Simulation summary

Crystal & Space group & Case & Method & Remark & Result \\
\hline
Rb2RuCl5Br & I4mm & (100) surface, 7.0 Å film & HSE06 & - & IP 7.04 eV \\
In2Al2PAs3 & Cmm2 & - & HSE12 & - & effective mass of electrons 0.13 m_0 \\
Ga3NPAs & Imm2 & (010) surface, 7.4 Å film & r2SCAN & - & IP 4.85 eV \\
TaPd7 & No. 12 & silver dopant on a palladium site (next to 8 Pd and 4 Ta), substituted fraction x = 1/28 & PBEsol & doubtful & substitution energy E_sub 1.08 eV \\